formula & symmetry & case & theory & remark & result \\
\hline
cubic TmMg(110) on top of hexagonal AuSn(0001) & - & - & r²SCAN+rVV10 & - & work of interfacial separation 2.69 J m⁻² \\
As$_{3}$Ga$_{5}$S$_{3}$ & Pmm2, orthorhombic & - & r²SCAN+SOC & - & intrinsic carrier concentration n$_{i}$ at T = 600 K 6.8e+13 cm⁻³ \\
Fe$_{3}$PtSb$_{8}$ & P2/m, monoclinic & - & DFT (r2SCAN) & - & EFG tensor eigenvalue V$_{zz}$ for Pt 13.6 ×10²¹ V/m²; quadrupole asymmetry parameter for platinum 0.40 \\
GeNaO$_{5}$Ta & C2/c, monoclinic & - & DFT (r2SCAN) & - & rms displacement of Ta along the a axis at 298 K 0.072 Å; rms displacement of Ta along the b axis at 298 K 0.069 Å; root-mean-square displacement of tantalum along the c axis at 298 K 0.069 Å; rms displacement of O along the a axis at 298 K 0.092 Å; rms displacement of O along the b axis at 298 K 0.090 Å; root-mean-square displacement of oxygen along the c axis at 298 K 0.095 Å \\
Ba3BiHf2O9 & P-3m1 & - & DFT (r2SCAN) & - & volume 15.3 Å3/atom \\
AgSr$_{5}$ & C2/m, monoclinic & - & DFT (r2SCAN) & - & plasma frequency ω$_{p}$ 2.14 eV; rms Fermi velocity ⟨v_F²⟩^(1/2) 3.48 ×10⁵ m/s; product of resistivity and mean free path 42.7 ×10⁻¹⁶ Ω m²; smallest intraband plasma frequency 1.57 eV; largest intraband plasma frequency 2.48 eV; best-axis ρλ 34.7 ×10⁻¹⁶ Ω m² \\
YBiMg2O6 & R3 & holes & HSE06+SOC & The holes are so heavy that they may hop rather than move in bands, which the calculation assumes & thermopower S with 1e+18 carriers/cm³ at 300 K 836 μV/K; thermopower S with 1e+19 carriers/cm³ at 300 K 638 μV/K; thermopower S with 1e+20 carriers/cm³ at 300 K 440 μV/K; thermopower S with 1e+21 carriers/cm³ at 300 K 243 μV/K \\
Ag(001) on KBr(001) (rock salt structure) & - & - & r²SCAN+rVV10 & - & equilibrium interfacial distance d$_{0}$ 3.04 Å \\
Cl$_{6}$Cs$_{2}$NaNi & P$\bar{3}$m1, trigonal & - & hybrid DFT (HSE06) & - & computed bandgap 0.23 eV \\
zinc blende AsGa & F$\bar{4}$3m, cubic & Cl$_{\mathrm{i}}$ center & hybrid DFT (HSE06) & - & (1−/1+) thermodynamic transition level above the valence band edge 1.00 eV; (1−/1+) thermodynamic transition level below the conduction band edge 0.35 eV \\
Cs$_{2}$I$_{6}$Tc & Fm$\bar{3}$m, cubic & - & r²SCAN+SOC & - & orbital magnetic moment of technetium with spins along c 0.100 μB; Tc orbital moment for magnetization along the a axis 0.100 μB \\
CoFeGa$_{2}$ & I4/mmm, tetragonal & - & DFT (r2SCAN) & - & Neel temperature 666 K; bandwidth of the spin-wave dispersion 399 meV; minimum spin-wave velocity 50 km s⁻¹ \\
Ba5Si2Bi & I4/mcm & - & DFT (r2SCAN) & - & bismuth 6p band centre (filled states only, valence band top at zero) -2.00 eV \\
Ca3EuBr8 & R-3m & - & r²SCAN+U & - & Curie point T$_{c}$ 5.2 K; T$_{MF}$ 11 K; θ$_{CW}$ 11 K; bandwidth of the spin-wave dispersion 1.2 meV \\
γ-MnP$_{4}$ & - & H$_{\mathrm{i}}$ center & r²SCAN with HSE06 band edges & - & unpaired electron count at charge -1 2 \\
Ni$_{5}$Pt & Amm2, orthorhombic & - & r²SCAN+SOC & - & orbital magnetic moment of platinum with spins along c 0.087 μB; Pt orbital moment for magnetization along the a axis 0.081 μB \\
hexagonal WN(10$\bar{1}$2) on top of t-ZrO$_{2}$(001) & - & - & r²SCAN+rVV10 & this method failed a lab check: work of separation & work of interfacial separation 1.89 J m⁻² \\
Cu$_{2}$Se$_{2}$SiTe$_{2}$Zn & Fmm2, orthorhombic & - & DFT (r2SCAN) & - & rms displacement of Se along the a axis at 298 K 0.095 Å; rms displacement of Se along the b axis at 298 K 0.100 Å; root-mean-square displacement of selenium along the c axis at 298 K 0.096 Å \\
AuH$_{3}$I$_{3}$S & Pc, monoclinic & Mössbauer hyperfine parameters of 197Au & r²SCAN+rVV10 & - & ΔE$_{Q}$(Au) -2.06 mm/s; EFG tensor eigenvalue V$_{zz}$ for Au -19.2 ×10²¹ V/m²; quadrupole asymmetry parameter for gold 0.24 \\
Zr5MnAs3 & P63/mcm & - & r²SCAN+SOC & - & Mn orbital moment for magnetization along the a axis 0.014 μB \\
O$_{7}$S$_{3}$Si$_{2}$Y$_{4}$ & I4$_{1}$/amd, tetragonal & electrons as charge carriers & hybrid DFT (HSE06) & - & thermopower S with 1e+21 carriers/cm³ at 900 K -62 μV/K \\
AuSc$_{3}$ & Pnma, orthorhombic & Mössbauer hyperfine parameters of 197Au & DFT (r2SCAN) & - & ΔE$_{Q}$(Au) 0.88 mm/s; EFG tensor eigenvalue V$_{zz}$ for Au 8.18 ×10²¹ V/m²; quadrupole asymmetry parameter for gold 0.26 \\
TiAl3-type NbGa$_{3}$(101) on top of rhombohedral Sb$_{2}$TeSe$_{2}$(0001) & - & - & r²SCAN+rVV10 & - & interface dipole (ID) 0.03 eV \\
Al$_{5}$P$_{3}$Se$_{3}$ & Pmm2, orthorhombic & - & HSE06+SOC & - & intrinsic S$_{aa}$(900 K) 39 μV/K \\